DFT results

Formula; Space group; Case; Theory; Result
FeMn; Pm-3m, No. 221; -; CHGNet 0.3.0 (machine-learned potential); lowest Γ-point phonon frequency excluding acoustic modes (imaginary reported as negative) 91.09 1/cm
Mg₂ZnCl₆; C2/m, No. 12; +1% biaxial strain in the (100) plane; PBE+D3(BJ); low-frequency dielectric constant 6.5
SnHf₃Se₈; P-4, No. 81; -; HSE06@PBE; computed smallest valence-to-conduction band gap at the same k-point 2.447 eV
SnWS₅; C2, No. 5; -; DFT (r2SCAN); hole effective mass (harmonic mean over directions) 0.285 m₀
TiTaVSi6; P2; -; MACE-MPA-0 (machine-learned potential); formation energy per atom -0.50 eV/atom
TiAl₃O₆; R3, No. 146; +2.25% biaxial strain in the (0001) plane; DFT (r2SCAN); computed E_gap 0.00 eV
Ag₂Cd; Immm, No. 71; +1.2% biaxial strain in the (001) plane; DFT-PBE; cell volume per atom 19.1 Å³/atom
Cs₂HfS₃; P2₁/m, No. 11; -; DFT-PBE; computed smallest valence-to-conduction band gap at the same k-point 1.558 eV